PBE0-D3(BJ)//ωB97X-D3(BJ) run on bimolecular oxidative-addition reaction between PtCl2(CO)2(g) and NH3(g) producing PtH(NH2)Cl2(CO)2(g) (remark: the same calculation in ωB97M-V missed its lab check on transition metals' reaction enthalpies) finished: reaction enthalpy at 298 K = 171.9 kJ/mol
PBE0-D3(BJ) run on gaseous Mo(NMe2)5 finished: dipole moment = 0.29 D, HOMO energy = -4.56 eV, computed HOMO-LUMO gap = 3.06 eV, zero-point energy = 1078.7 kJ/mol, standard entropy at 298 K = 666 J/(mol K), harmonic wavenumber of the strongest infrared band = 2971 cm-1
DFT (r2SCAN) run on HfZrO4 (HZO) (Pc, monoclinic), substitutional Mg on the Hf site (Mg_{Hf}), total spin moment of 0 μB in the 0 charge state and 1 μB in the -1 charge state (remark: the same atoms are lower as another defect; one charge is never the lowest (negative U); this method missed its lab check) finished: transition level above valence band (0/-1) = 0.71 eV, transition level below conduction band (0/-1) = 3.76 eV
r2SCAN ΔSCF run on c-silicon, Ir interstitial defect (Ir_{i}), charge -1, atom: Si with 4 Si at 2.30 to 2.45 Å and 1 Ir at 2.37 Å, 2.4 Å from the defect (remark: such values missed their lab check; one k-point can split like atoms by about 0.3 eV; the frozen core may make Si's shifts 10 to 20% too large) finished: core-level Si 2p binding-energy shift (relative to the perfect crystal) = -0.44 eV, initial-state part of the Si 2p shift (relative to the perfect crystal) = -0.33 eV, final-state (screening) part of the Si 2p shift (relative to the perfect crystal) = -0.11 eV
PBE0-D3(BJ) run on gaseous [BMe2(OEt)]2 finished: dipole moment = 0.00 D, HOMO energy = -7.06 eV, computed HOMO-LUMO gap = 6.84 eV, zero-point energy = 792.1 kJ/mol, standard entropy at 298 K = 517 J/(mol K), harmonic wavenumber of the strongest infrared band = 1102 cm-1
ωB97X-D3(BJ) run on gaseous SiClBrI2⁻, doublet, anion of: bromochlorodiiodosilane finished: Si-Cl distance = 2.100 Å, Si-Br distance = 2.276 Å, Si-I distance (center to ligand) = 2.644 Å, Br-Si-Cl angle = 102 degrees, Br-Si-I angle = 101 degrees, Cl-Si-I angle = 100 degrees
r2SCAN on r2SCAN+rVV10 geometries run on w-Al0.750Gd0.250N with a 180° domain wall on (11-20), armchair inversion domain wall, one random 240-site supercell (remark: not checked against measurements) finished: wall energy = 233 mJ/m², mean barrier for the wall to move one step, held flat = 182 mJ/m²
DFT (PBEsol) run on NaCl-type AlN with 4.17% Mg and 4.17% Ti substitution on the cation sublattice, zero pressure, one Al44Mg2Ti2N48 SQS (remark: not checked against measurements) finished: lattice constant a = 4.066 Å
harmonic transition-state theory on rev-vdW-DF2 run on the reaction SiCl2OCH3* → SiClOCH3* + Cl* on Si-terminated TaSi2(10-12) (remark: this method missed its lab check on barriers; the surface itself rearranges) finished: log10 of the forward rate constant in s⁻¹ (200 °C) = 7.2, log10 of the forward rate constant in s⁻¹ (300 °C) = 8.0, log10 of the forward rate constant in s⁻¹ (400 °C) = 8.5, log10 of the backward rate constant in s⁻¹ (300 °C, per site at unit coverages) = 8.6
transition-state theory on rev-vdW-DF2//r2SCAN+rVV10 run on clean Mo(110) surface, reaction InCp → C5H4In* + H* (by C-H scission; InCp = (cyclopentadienyl)indium), 10 Pa gas pressure, 1.12 nm² cell (remark: this method missed its lab check on sticking probabilities; a higher saddle may lie on the way; the adsorbed molecule has a nearly broken bond; with estimated vibrations) finished: Arrhenius activation energy of the reaction from the adsorbed state (250 °C) = 0.25 eV, log10 of the rate constant of the reaction from the adsorbed state in s⁻¹ (250 °C) = 10.7
B3LYP-D4/C-PCM with 12 explicit outer waters run on [MoCl5(H2O)] species in an aqueous medium, octahedral, spin multiplicity 2 (remark: a species often fell apart among outer waters) finished: mean bond length from Mo to Cl = 2.341 Å, mean bond length from Mo to water = 2.009 Å, number of hydrogen bonds donated to the outer waters = 2, number of hydrogen bonds accepted from the outer waters = 1
optB88-vdW//rev-vdW-DF2 run on SiC on Al-terminated RuAl(100) (remark: the same calculation in rev-vdW-DF2 missed its lab check) finished: formation energy (against CH4(g), SiH4(g) and H2(g)) = 2.32 eV
DFT (r2SCAN) run on hcp Ru(0001) / 7 atomic planes of Ta-terminated rock-salt TaN(111) / hcp Ru(0001) junction, layers named in order from the bottom, domain matching 4:3:4 in surface cells, strain within 0.3%, close-packed rows offset in azimuth by 30° then 30° relative to the preceding layer (remark: this method missed its lab check; an idealized interface) finished: work of adhesion (between the TaN and the upper Ru) = 5.86 J/m²
HSE06 on r2SCAN geometries run on In-Ga-O in the amorphous phase (In:Ga at. ratio 1:1), O atom (bonded to 1 In and 2 Ga; 2.72 Å from the defect) at interstitial H (charge +1; as a hydroxyl; nearest metals Ga at 2.4 Å, In at 2.7 Å, Ga at 3.0 Å, Ga at 3.0 Å and In at 3.1 Å) (remark: such values missed their lab check; a learned potential made the glass) finished: quadrupole coupling C_Q of ¹⁷O = 5.94 MHz
r2SCAN ΔSCF on r2SCAN+rVV10 geometries run on clean Co(0001) surface, C atom (bonded to 2 H, O and C) of intact adsorbed EtOH, surface coverage 1.19 nm⁻² (remark: not checked against measurements) finished: core-level C 1s binding-energy shift (relative to C bonded to 2 H, O and C in gaseous EtOH, after adding the adsorbate-free surface's work function) = -0.74 eV, initial-state part of the C 1s shift (relative to C bonded to 2 H, O and C in gaseous EtOH, after adding the adsorbate-free surface's work function) = 1.55 eV, final-state (screening) part of the C 1s shift (relative to C bonded to 2 H, O and C in gaseous EtOH, after adding the adsorbate-free surface's work function) = -2.29 eV
HSE06 on r2SCAN+rVV10 geometries run on polar o-phase (Pca21) HfO2 (011) film with 8 layers of metal ions and vacuum on both sides, polar axis ∥ c, 1 (3 O → 2 N)/37 Å² per face (remark: not checked against measurements; the k-mesh can miss a band edge) finished: ionisation energy (polarization's positive face) = 4.78 eV, ionisation energy (polarization's negative face) = 6.03 eV, electron affinity (polarization's positive face) = 1.58 eV, electron affinity (polarization's negative face) = 2.83 eV, computed band gap (counting any surface states) = 3.20 eV